Calculated properties

Calculations on Mn substituting for Ti in LiNbO3-type MgTiO3 (R3c) (25% Mn) with AM05+U yield a total spin magnetic moment of the cell of 3 μ_B and a largest local magnetic moment (spin contribution) of 3.007 μ_B. Calculations on Os$_{4}$Ga (I4/m, no. 87) with optPBE-vdW yield a V/N of 15 Å³/atom. With r2SCAN+SOC, we obtain for a $\mathrm{Lu_{Y}}$ center in Y$_{2}$FePt$_{3}$Si$_{4}$ (C222, no. 21) (1 of 6 replaced) (remark: doubtful: it includes the strain energy of another functional's geometry) a substitution energy E$_{sub}$ of 0.3 eV. With HSE06, we obtain for the (110) facet of Zr$_{5}$C$_{2}$N$_{3}$ (I4/mmm, no. 139) (6.9 Å thick film) an electronic DOS in a window of about ±0.2 eV centered on the Fermi energy of 0.228 states/eV per atom. Calculations on a $\mathrm{As_{P}}$ center (site 2 of 2) in B$_{2}$PSb (R3m, no. 160) (1 of 18 replaced) with PBEsol (remark: doubtful: the cell isn't fully relaxed) yield a calculated energy gap between occupied and unoccupied states of 0.197 eV. With r2SCAN+rVV10, we obtain for a neutral $\mathrm{V_{Ga}}$ center (4-fold site) in MgZnGa$_{4}$O$_{8}$ (C2/m, no. 12) (simulation box of 28 atoms) a total spin magnetic moment of the cell of 3 μ_B and a largest local magnetic moment (spin contribution) of 0.612 μ_B. With LDA, we obtain for a neutral H vacancy in Cs4HClBr2 (P2/m) (32-atom cell) a total spin magnetic moment of the cell of 1 μ_B and a largest local magnetic moment (spin contribution) of 0.257 μ_B. Calculations on HgMgSe$_{2}$ (I$\bar{4}$2d, no. 122) with OFR2 yield a formation energy from the elements of -0.8 eV/atom.